Calculated properties

bare Ru(0001) versus hydroxylated monoclinic ZrO₂(1̄11), with 4.5 bridging OH per nm², initial uptake of tricarbonyl(1,3-cyclohexadiene)ruthenium with no inhibitor, precursor at 10 Pa
functional: transition-state theory on r2SCAN+rVV10 (no better than guessing on published processes)
remark: this method missed its lab check on sticking probabilities; first steps on ideal surfaces, not a film's selectivity; the limits are for a further step that takes 1 s or no time; this approach missed its lab check on selectivity; uptake on Ru(0001) may be too high
lower bound on the orders of magnitude by which uptake is faster on Ru(0001) than on ZrO₂ at 150 °C: 7.5
lower bound on the orders of magnitude by which uptake is faster on Ru(0001) than on ZrO₂ at 250 °C: 7.5
lower bound on the orders of magnitude by which uptake is faster on Ru(0001) than on ZrO₂ at 350 °C: 7.4
upper estimate of log10 of the uptake rate on Ru(0001) relative to ZrO₂ at 150 °C: 11.8
upper estimate of log10 of the uptake rate on Ru(0001) relative to ZrO₂ at 250 °C: 10.6
upper estimate of log10 of the uptake rate on Ru(0001) relative to ZrO₂ at 350 °C: 9.8

shorted MIM structure with nickel-terminated NiAl(001) plates and a (001)-oriented P4mm KNbO₃ insulator, 17 cation planes thick, ending in KO, CsCl-type NiAl strained to fit the film, abrupt single-domain model
functional: r2SCAN+rVV10
remark: not checked against measurements
out-of-plane lattice strain in the center of the film relative to bulk under the same in-plane strain: -0.9 %
average out-of-plane polar displacement of cations relative to anions in the bulk: 0.14 Å

perovskite-type SrTiO₃ co-doped on the Ti sublattice with 1 Al and 1 Nb per 4 formula units, lowest arrangement found, stress-free, space group P4/m, pseudocubic axes a ≤ b ≤ c, single domain at 0 K and fixed strain
functional: DFT (LDA)
remark: the same calculation in r2SCAN+rVV10 missed its lab check; omits the quantum motion that keeps real SrTiO3 non-polar
dielectric constant along c between fields of ±1 MV/cm: 78.9
field-induced polarization at 1 MV/cm along the c axis: 6.90 μC cm⁻²
stored energy density ∫E dP from 0 to 1 MV/cm along c: 3.16 J/cm³

the transition state for diffusion of B into the ferromagnetic Co(0001) surface, 2.1 B atoms/nm², between its most stable site on the surface and that up to 2.15 Å deep
functional: rev-vdW-DF2
greatest distance moved by a host atom: 0.34 Å
E_strain(host): 1.43 eV

unimolecular decomposition of Rh(O)H(g) to RhH(g) and O(g)
functional: PBE0-D3(BJ)//ωB97X-D3(BJ)
remark: not checked against measurements
dissociation energy at 0 K: 3.61 eV

gas-phase conversion of MoBr₄ to Mo(SiH₃)Br₃ via silylation by SiH₄ with release of HBr
functional: transition-state theory with Eckart tunneling on r2SCAN-D4//ωB97X-D3(BJ)
remark: not checked against measurements
log10 k at 100 °C (high-pressure limit, k in cm³ molecule⁻¹ s⁻¹): -28.9
log10 k at 200 °C (high-pressure limit, k in cm³ molecule⁻¹ s⁻¹): -25.4
log10 k at 300 °C (high-pressure limit, k in cm³ molecule⁻¹ s⁻¹): -23.0
log10 k at 400 °C (high-pressure limit, k in cm³ molecule⁻¹ s⁻¹): -21.3

SiH₃Br_ads → SiH₂Br_ads + H_ads on silicon-terminated Mo₅Si₃(110)
functional: RPBE//rev-vdW-DF2
remark: not checked against measurements
reaction energy with each species adsorbed separately: -0.74 eV

Si₃H₈ adsorbate on NiSi₂(111), Si-terminated
functional: optB88-vdW//rev-vdW-DF2
remark: the same calculation in rev-vdW-DF2 missed its lab check on binding energies
ΔG of adsorption at 200 °C and a pressure of 10 Pa, harmonic adsorbate model: 0.60 eV
ΔG of adsorption at 300 °C and a pressure of 10 Pa, harmonic adsorbate model: 0.85 eV
ΔG of adsorption at 400 °C and a pressure of 10 Pa, harmonic adsorbate model: 1.09 eV

vacuum-separated ZrO₂ (011) slab containing 8 cation layers and constructed from the monoclinic structure (space group P21/c), with 4 H2O taken up on each face per 38 Å² cell
functional: r2SCAN+rVV10
remark: this method missed its lab check
E_surf (mean of both faces, relative to the crystal and free H2O at 0 K): -0.5 J/m²
adsorption energy per H₂O relative to the bare film (negative if favorable): -1.377 eV

gaseous Ge(iPr)Cl3, name: trichloro(isopropyl)germane
functional: binary-encounter-Bethe (BEB) theory on Hartree-Fock orbitals with an ωB97M-V threshold
remark: not checked against measurements
total electron-impact ionization cross section at 12 eV: 0.166 Å²
total electron-impact ionization cross section at 15 eV: 1.69 Å²
total electron-impact ionization cross section at 20 eV: 6.25 Å²
total electron-impact ionization cross section at 30 eV: 12.8 Å²
total electron-impact ionization cross section at 50 eV: 18.2 Å²
total electron-impact ionization cross section at 70 eV: 19.3 Å²

gas-phase reaction Al(CH3)3 + Si(NH2)(OSiH3)3 → Al(NHSi(OSiH3)3)(CH3)2 + CH4, second reactant: a molecular model of an amino group on oxide; surface modeled: silicon oxynitride
functional: transition-state theory with Eckart tunneling on ωB97M-V//ωB97X-D3(BJ)
remark: not checked against measurements
log10 k at 100 °C (high-pressure limit, k in cm³ molecule⁻¹ s⁻¹): -17.8
log10 k at 200 °C (high-pressure limit, k in cm³ molecule⁻¹ s⁻¹): -17.6
log10 k at 300 °C (high-pressure limit, k in cm³ molecule⁻¹ s⁻¹): -17.4
log10 k at 400 °C (high-pressure limit, k in cm³ molecule⁻¹ s⁻¹): -17.2

amorphous HfO₂ film with TaN(001) top and bottom electrodes, N atom (bonded to 6 Ta at 2.15 to 2.40 Å; 4.4 Å into the electrode from the electrode's outer plane) in a stack
functional: LAK ΔSCF on r2SCAN geometries
remark: atoms' shifts narrowly missed their lab check; one small model of the interface
N 1s XPS peak position in binding energy (EF = 0, calibrated to one measured peak): 397.87 eV
EB(N 1s) − mean EB(N 1s, electrode interior): 0.03 eV